1. Si(100)-(2×1), with one Cl on each dimer atom, (tert-butyl)phosphine adsorbed, 1.18 nm² cell: r2SCAN+rVV10 shortest adsorbate–surface P–Cl distance (P of the adsorbate, Cl of the surface) 3.70 Å
2. amorphous Ga-Zn-O with Ga:Zn = 1:1, Ga atom (bonded to 4 O; 3.56 Å from the defect) at interstitial H (charge -1; as H on metal; nearest metals Zn at 1.7 Å, Zn at 1.9 Å, Ga at 2.4 Å, Ga at 3.2 Å and Zn at 3.3 Å): LAK on r2SCAN geometries (remark: such values missed their lab check; a learned potential made the glass; usually not the lowest form at this charge) NQCC C_Q for Ga-71 27.4 MHz
3. YF$_{3}$ surface with (010) orientation, reaction Y* + 3 F* + 3 SiH4(g) → Y vacancy + YH3(g) + 3 SiH3F(g) at a top Y atom (originally bonded to 8 F), 1.66 nm² supercell: r2SCAN+rVV10 (remark: this method missed its lab check on which materials etch) overall reaction energy, normalized per atom removed 10.56 eV
4. substitutional Al on the N site (Al_N) in freestanding monolayer h-BN: HSE06 hybrid DFT (remark: the same atoms are lower as another defect; such values missed their lab check) E(0/+1) - E$_{VBM}$ 1.44 eV, vacuum-aligned ε(+1/0) -5.13 eV, acceptor ionization energy (-1/0) 4.46 eV, vacuum-aligned ε(0/-1) -2.10 eV
5. Si-terminated C49-TiSi$_{2}$(021) slab (cell edges a < c < b) with adsorbed CH$_{3}$C: RPBE//rev-vdW-DF2 (remark: the same calculation in rev-vdW-DF2 missed its lab check) formation energy ΔE$_{f}$ with respect to gaseous CH$_{4}$ and H$_{2}$ 2.07 eV
6. amorphous In-Ga oxide (In:Ga = 2:1), In atom (bonded to 4 O; to 5 O without the defect; 3.42 Å from the defect) at interstitial H (charge +1; as a hydroxyl; nearest metals Ga at 2.3 Å, Ga at 2.5 Å, In at 2.7 Å, In at 3.1 Å and In at 3.3 Å): LAK on r2SCAN geometries (remark: such values missed their lab check, which had only other elements; a learned potential made the glass; includes a lasting rearrangement of the glass) C_Q(¹¹⁵In) 289 MHz
7. gas-phase reaction BH2(NEt2) → BH2(NHEt) + C2H4: PBE0-D3(BJ) (remark: not checked against measurements) molar enthalpy of reaction, Δ_rH_m, at 298 K 90.2 kJ/mol, reaction entropy at 298 K and 1 bar 169 J/(mol K)
8. Cu(111) bearing 1.1 terrace Br per nm², etch step *Cu + *Br → CuBr(g) (the Cu is an adatom, and takes Br from the terrace), 0.88 nm² supercell: r2SCAN+rVV10 (remark: not checked against measurements) activation barrier 0.11 eV, reverse activation barrier relative to the adsorbed products 0.04 eV, highest overall barrier between any state and a later state, with the desorption step counted 2.92 eV
9. breakup of the free negative ion CoF$_{2}$(OH)⁻ into CoF(OH) and F⁻ fragments: ωB97M-V//ωB97X-D3(BJ) (remark: not checked against measurements) ΔE$_{diss}$(0 K) 3.08 eV
10. amorphous Al$_{2}$O$_{3}$/amorphous SiO$_{2}$ heterostructure, Si atom (bonded to 4 O at 1.55 to 1.76 Å; 2.3 Å from the defect's centre; 0.2 Å into the amorphous Al2O3 from the interface) at an O vacancy with added H (charge +3; 1.9 Å into the amorphous Al2O3 from the interface) in a stack: r2SCAN ΔSCF on HSE06 geometries (remark: atoms' shifts narrowly missed their lab check; one small model of the interface; includes a wider rearrangement of the stack; atoms move off their sites; the passivant doesn't stay bonded at the defect; the frozen core made Si's shifts 12% too large in test molecules) ΔE$_{B}$(Si 2p) relative to the same atom in the defect-free system 2.30 eV
11. beta-gallia, Sb-on-Ga substitution ($\mathrm{Sb_{Ga}}$), q = +2, 6-fold coordinated Ga site, host Ga–O bond lengths 1.94–2.07 Å: r2SCAN meta-GGA (remark: such values missed their lab check) O 1s XPS BE shift vs. pristine bulk in the initial-state approximation (single atom 2.0 Å from the defect centre, 4th highest in value of 4 environments at this distance) 1.43 eV, mean initial-state O 1s binding energy shift from the pristine crystal for 2 atoms at 2.0 Å from the defect centre, 3rd highest in value of 4 inequivalent sets there 1.49 eV, initial-state O 1s core-level binding energy shift relative to the pristine crystal for an atom 2.0 Å from the defect center (2nd highest value among 4 inequivalent site types at that distance) 1.61 eV, O 1s E$_{B}$(defective) − E$_{B}$(pristine), initial state only, 2-atom average for the highest-valued of 4 kinds of site at 2.0 Å from the defect centre 1.67 eV, initial-state shift in O 1s core-electron binding energy (ΔCEBE) from its perfect-crystal value, for a single atom 3.4 Å from the defect center 0.75 eV
12. gas-phase reaction BiH2(OH) → BiH2 + OH: r2SCAN-D4//PBE0-D3(BJ) (remark: not checked against measurements) bond strength as the dissociation enthalpy at T = 298 K 273.5 kJ/mol
13. dissociative attachment of a free electron to MoCl$_{2}$I (gas phase, products MoCl$_{2}$⁻ and I): CCSD(T)//ωB97X-D3(BJ) (remark: not checked against measurements) thermodynamic threshold energy at 0 K 0.16 eV
14. bare TiN(100) surface, reaction HBpin → B(pin)* + H* (HBpin = pinacolborane), cell footprint 1.16 nm², gas pressure set to 10 Pa: transition-state theory on r2SCAN+rVV10 (remark: this method missed its lab check on sticking probabilities; the product can fall back, so it assumes a further step that takes 1 s; with estimated vibrations) log10 of the net rate per site in s⁻¹ at 150 °C, ignoring competing reactions -9.0, log10 of the net rate per site in s⁻¹ at 250 °C, ignoring competing reactions -7.0, log10 of the net rate per site in s⁻¹ at 350 °C, ignoring competing reactions -6.1, log10 of the net rate per site in s⁻¹ at 450 °C, ignoring competing reactions -6.9
15. reaction [WO$_{2}$Cl$_{2}$(H$_{2}$O)$_{2}$](aq) ⇌ [WO$_{2}$Cl$_{2}$(OH)(H$_{2}$O)]⁻(aq) + H⁺(aq): ωB97M-V/SMD//B3LYP-D4 with 12 explicit outer waters (remark: this method missed its lab check; the method's mean absolute error on like measurements is 1.6 log units) acid dissociation exponent at 25 °C -2.4, Δ$_{r}$G⦵(25 °C) -13.6 kJ/mol
16. solid Ga(NMe3)H3, molecular crystal, space group R3: r2SCAN-D4//rev-vdW-DF2 (remark: the same calculation in rev-vdW-DF2 missed its lab check on differences between like compounds) static sublimation energy without vibrational contributions 64.5 kJ/mol, enthalpy of sublimation at 298 K 59.5 kJ/mol, DFT-D4 dispersion term in the electronic sublimation energy 30.5 kJ/mol
17. gaseous CoF(CO), name: carbonylfluorocobalt: binary-encounter-Bethe (BEB) theory on Hartree-Fock orbitals with an ωB97M-V threshold (remark: not checked against measurements; Hartree-Fock's electronic state may differ from DFT's) electron-impact ionisation rate coefficient for Maxwellian electrons at kT = 2 eV 8e-17 m³/s, electron-impact ionisation rate coefficient for Maxwellian electrons at kT = 3 eV 6.4e-16 m³/s, electron-impact ionisation rate coefficient for Maxwellian electrons at kT = 5 eV 4.7e-15 m³/s, electron-impact ionisation rate coefficient for Maxwellian electrons at kT = 10 eV 3e-14 m³/s
18. homogeneous gas reaction in which SiHCl$_{3}$ and SiH$_{2}$I$_{2}$ swap ligands to yield SiCl$_{3}$I and SiH$_{3}$I: transition-state theory with Eckart tunneling on r2SCAN-D4//ωB97X-D3(BJ) (remark: not checked against measurements) base-10 logarithm of the limiting high-pressure rate constant k$_{∞}$ in cm³ molecule⁻¹ s⁻¹ at 100 °C -40.6, base-10 logarithm of the limiting high-pressure rate constant k$_{∞}$ in cm³ molecule⁻¹ s⁻¹ at 200 °C -35.2, base-10 logarithm of the limiting high-pressure rate constant k$_{∞}$ in cm³ molecule⁻¹ s⁻¹ at 300 °C -31.6, base-10 logarithm of the limiting high-pressure rate constant k$_{∞}$ in cm³ molecule⁻¹ s⁻¹ at 400 °C -29.0
19. CH$_{4}$ adsorbed on the clean La$_{2}$O$_{3}$(0001) surface of the hexagonal phase, coverage 0.83 × 10¹⁴ cm⁻², molecular state: HSE06-D3//r2SCAN+rVV10 E$_{slab}$+ads − E$_{slab}$ − E$_{ads}$,free -0.27 eV
20. amorphous Ga-Zn-O with Ga:Zn = 5:1, O atom (bonded to 3 Ga; 3.94 Å from the defect) at an O vacancy holding one H (charge +1; as H on metal; the missing O was bonded to 3 Ga; nearest metals Ga at 1.7 Å, Ga at 1.8 Å, Ga at 2.2 Å, Ga at 3.5 Å and Ga at 3.5 Å): r2SCAN meta-GGA (remark: not checked against measurements; a learned potential made the glass; without the cell's charged background, about 0.2 eV higher per unit of positive charge; with the core hole its sign may differ) initial-state O 1s binding energy relative to the average for oxygen in the defect-free film 0.14 eV, ΔE$_{B}$(O 1s, initial state) with respect to the same site in the defect-free cell -0.07 eV
21. O vacancy close to the o-Hf$_{0.5}$Zr$_{0.5}$O$_{2}$(100)/a-SiO$_{2}$ heterointerface, 1.9 Å from interface 1 in a-SiO$_{2}$, coordinated by 2 Si: r2SCAN meta-GGA (remark: one site in one model; a metastable level in HSE06; the same calculation in HSE06 missed its lab check) Fermi energy, from the orthorhombic Hf$_{0.5}$Zr$_{0.5}$O$_{2}$ VBM, at which charge states +1 and 0 are equally stable 0.33 eV
22. bixbyite indium sesquioxide, Ga-on-In substitution paired with a native O interstitial ($\mathrm{Ga_{In}}$–$\mathrm{O_{i}}$), charge +2, C1 symmetry, local vibrational mode: the 2nd highest of 2, an asymmetric O-O-O stretch: PBEsol at r2SCAN's lattice (remark: its lab check passed, but had no case like this) vibrational frequency in the harmonic approximation 637 cm^-1
23. alpha-quartz germanium oxide, missing Ge atom paired with a H interstitial ($\mathrm{v_{Ge}}$–$\mathrm{H_{i}}$), minimum-energy configuration at every charge state: HSE06 hybrid DFT (remark: the supercell may bias an open shell's anisotropy; not checked against measurements) slope of the defect formation energy versus biaxial strain in the (001) plane (tensile positive) for charge state 0 85 meV/%, strain sensitivity of the defect formation energy under [100] uniaxial tensile stress, signed minimum over orientations (q = 0) -14 meV/%, rate of change of the formation energy with uniaxial-stress tensile strain along [100], q = 0, highest value over orientations 122 meV/%
24. ThSi2-type yttrium disilicide (I4$_{1}$/amd), relaxed using the r2SCAN functional: r2SCAN+SOC + Boltzmann transport with a constant mean free path (remark: the same calculation in r2SCAN missed its lab check) ordinary low-field Hall coefficient R$_{H}$ for B ∥ a at 295 K (negative for electrons) -0.840 ×10⁻¹⁰ m³/C, ordinary part of the weak-field Hall coefficient at 295 K for H//c (R$_{H}$ < 0 if electron-like) -4.63 ×10⁻¹⁰ m³/C, ordinary Hall coefficient R$_{0}$ in the weak-field limit at 295 K, averaged over directions (negative for electron-like carriers) -2.10 ×10⁻¹⁰ m³/C